- O atom loss from gaseous VO(OH)3 to form V(OH)3: r2SCAN-D4//ωB97X-D3(BJ) (remark: not checked against measurements) bond dissociation energy at 0 K 6.73 eV
- the gas-phase dissociation SnH3(NCO) → SnH3 + NCO: PBE0-D3(BJ)//ωB97X-D3(BJ) (remark: not checked against measurements) bond dissociation energy at 0 K 3.83 eV
- Br atom loss from gaseous GaFBr to form GaF: r2SCAN-D4//ωB97X-D3(BJ) (remark: not checked against measurements) bond dissociation energy at 0 K 1.59 eV
- unimolecular gas-phase decomposition of B(SH)3 to B(SH)2 + SH: r2SCAN-D4//ωB97X-D3(BJ) (remark: not checked against measurements) bond dissociation energy at 0 K 4.09 eV
- the gas-phase dissociation dmp → (CH3)2NCH2CHCH2 + H, parent molecule: 3-dimethylaminopropyl radical: CCSD(T)//ωB97X-D3(BJ) (remark: not checked against measurements) bond dissociation energy at 0 K 1.37 eV
- the gas-phase dissociation InH(OH2) → InH + H2O: ωB97M-V//ωB97X-D3(BJ) (remark: not checked against measurements) bond dissociation energy at 0 K 0.27 eV
- F atom loss from gaseous TaOF2 to form TaOF: r2SCAN-D4//ωB97X-D3(BJ) (remark: not checked against measurements) bond dissociation energy at 0 K 6.81 eV
- gas-phase dissociation BMe2(SMe) → BMe2 + SMe: r2SCAN-D4//ωB97X-D3(BJ) (remark: not checked against measurements) bond dissociation energy at 0 K 4.35 eV
- gas-phase dissociation BBr3(SMe2) → BBr3 + Me2S: r2SCAN-D4//ωB97X-D3(BJ) (remark: not checked against measurements) bond dissociation energy at 0 K 0.82 eV
- gas-phase dissociation Sn(acac) → Sn + acac, acac: acetylacetonato: ωB97M-V//ωB97X-D3(BJ) (remark: not checked against measurements; an atom's spin-orbit lowering may be too small) bond dissociation energy at 0 K 3.54 eV
- gas-phase dissociation BCpCl2 → BCl2 + Cp: CCSD(T)//ωB97X-D3(BJ) (remark: not checked against measurements) bond dissociation energy at 0 K 3.69 eV
- the gas-phase dissociation Ta(NtBu)H → Ta(NtBu) + H: r2SCAN-D4//ωB97X-D3(BJ) (remark: not checked against measurements; a ground state's spin is unsure; lacks the spin-orbit correction) bond dissociation energy at 0 K 2.96 eV
- bond scission in a free Ag(O2CH) molecule yielding Ag and O2CH: ωB97M-V//ωB97X-D3(BJ) (remark: not checked against measurements) bond dissociation energy at 0 K 3.29 eV
- Sb–Cl bond in gas-phase SbCl: PBE0-D3(BJ)//ωB97X-D3(BJ) (remark: not checked against measurements) bond dissociation energy at 0 K 3.18 eV
- gas-phase dissociation Se(OH)(OiPr) → Se(OH) + OiPr: PBE0-D3(BJ)//ωB97X-D3(BJ) (remark: not checked against measurements) bond dissociation energy at 0 K 2.39 eV
- the gas-phase dissociation B(OH)3 → B(OH)2 + OH: PBE0-D3(BJ)//ωB97X-D3(BJ) (remark: not checked against measurements) bond dissociation energy at 0 K 6.11 eV
- gas-phase dissociation Ti(OiPr) → Ti + OiPr: r2SCAN-D4//ωB97X-D3(BJ) (remark: not checked against measurements; a ground state's spin is unsure) bond dissociation energy at 0 K 4.62 eV
- Cl atom loss from gaseous (SiCl3)2O to form SiCl3OSiCl2, parent molecule: hexachlorodisiloxane: r2SCAN-D4//ωB97X-D3(BJ) (remark: not checked against measurements) bond dissociation energy at 0 K 4.68 eV
- Br atom loss from gaseous AlFBr to form AlF: PBE0-D3(BJ)//ωB97X-D3(BJ) (remark: not checked against measurements) bond dissociation energy at 0 K 2.36 eV
- unimolecular gas-phase decomposition of SbH2(SiH3) to SbH2 + SiH3: ωB97M-V//ωB97X-D3(BJ) (remark: not checked against measurements) bond dissociation energy at 0 K 2.46 eV
- the gas-phase dissociation MoBr(CO)2 → Mo(CO)2 + Br: B2GP-PLYP-D3(BJ)//ωB97X-D3(BJ) (remark: not checked against measurements; a ground state's spin is unsure) bond dissociation energy at 0 K 3.63 eV
- gas-phase reaction (CuBr)2 → 2 CuBr: ωB97M-V//ωB97X-D3(BJ) (remark: not checked against measurements) bond dissociation energy at 0 K 2.26 eV
- gas-phase dissociation Si(CH2Ph)(OMe)3 → Si(CH2Ph)(OMe)2 + OCH3: PBE0-D3(BJ)//ωB97X-D3(BJ) (remark: not checked against measurements) bond dissociation energy at 0 K 4.92 eV
- gas-phase dissociation Ru(allyl)2(CO)2 → Ru(allyl)(CO)2 + allyl: B2GP-PLYP-D3(BJ)//ωB97X-D3(BJ) (remark: not checked against measurements) bond dissociation energy at 0 K 2.69 eV
- gas-phase dissociation HNEtMe → CH2NHMe + CH3, parent molecule: ethylmethylamine: r2SCAN-D4//ωB97X-D3(BJ) (remark: not checked against measurements) bond dissociation energy at 0 K 3.10 eV
- unimolecular gas-phase decomposition of AlH(OH) to AlH + OH: PBE0-D3(BJ)//ωB97X-D3(BJ) (remark: not checked against measurements) bond dissociation energy at 0 K 4.03 eV
- the gas-phase dissociation Fe(C4H6)(CO)3 → Fe(CO)3 + 1,3-C4H6, ligand: butadiene: ωB97M-V//ωB97X-D3(BJ) (remark: not checked against measurements; the double hybrid and the other functionals disagree) bond dissociation energy at 0 K 2.33 eV
- Cl atom loss from gaseous WOCl4 to form WOCl3: B2GP-PLYP-D3(BJ)//ωB97X-D3(BJ) (remark: not checked against measurements) bond dissociation energy at 0 K 3.03 eV
- unimolecular gas-phase decomposition of SiH3(NH2) to SiH3 + NH2: r2SCAN-D4//ωB97X-D3(BJ) (remark: not checked against measurements) bond dissociation energy at 0 K 4.05 eV
- the gas-phase dissociation TeMeCl → TeMe + Cl: PBE0-D3(BJ)//ωB97X-D3(BJ) (remark: not checked against measurements) bond dissociation energy at 0 K 2.65 eV
- F atom loss from gaseous SOF to form SO: PBE0-D3(BJ)//ωB97X-D3(BJ) (remark: not checked against measurements) bond dissociation energy at 0 K 3.62 eV
- Bi–F bond in gas-phase BiF: PBE0-D3(BJ)//ωB97X-D3(BJ) (remark: not checked against measurements) bond dissociation energy at 0 K 3.86 eV